La2Pt4Cu3 (Cmce, No. 64), (011) surface plane
functional: r²SCAN
surface formation energy: 1.32 J m-2

RaCa2O3 (P-3m1, No. 164), (10-10) surface plane
functional: r²SCAN
surface formation energy: 0.47 J m-2

ordered HgGe0.5Si0.5Sb2 (I-4, No. 82), (121) surface plane
functional: r2SCAN+rVV10
surface formation energy: 0.54 J m-2

Ho2Pt8B (Amm2, No. 38), (151) surface plane
functional: r²SCAN
surface formation energy: 1.51 J m-2

CaRhAs2 (Cmcm), (131) surface
functional: r2SCAN+rVV10
surface formation energy: 0.84 J m-2

CoAs2 (P21/c), (001) surface, no spin
functional: r²SCAN
surface formation energy: 1.16 J m-2

Fe5Co6Al (Immm, No. 71), (001) surface plane
functional: r²SCAN
surface formation energy: 2.56 J m-2

CaBi4O9 (Cmc2_1, No. 36), (310) surface plane
functional: r²SCAN
remark: may be polar
surface formation energy: 0.81 J m-2

ordered CuGaTe1.5S0.5 (C2, No. 5), (11-1) surface plane
functional: r2SCAN+rVV10
surface formation energy: 0.50 J m-2

YMgCd (P-62m), (20-21) surface
functional: r²SCAN
surface formation energy: 1.07 J m-2

Cu2TeSe2 (C2/m, No. 12), (111) surface plane
functional: r2SCAN+rVV10
remark: perhaps lowered by a distortion
surface formation energy: 0.13 J m-2

Cs2N2Cl (C2/m, No. 12), (111) surface plane
functional: r2SCAN+rVV10
surface formation energy: 0.16 J m-2